Simulation summary

Mn incorporated on the Si sublattice (MnSi) in 3C-silicon carbide was studied in hybrid DFT (HSE06) (remark: this method missed its lab check on levels), where its PL band width W(300 K) for hole capture by the 0 state equals 0.41 eV.